DFT results

Mg<sub>2</sub>Ge<sub>3</sub>ZnS<sub>6</sub> (P2/m) was studied in r2SCAN, where its volume equals 18 Å³/atom.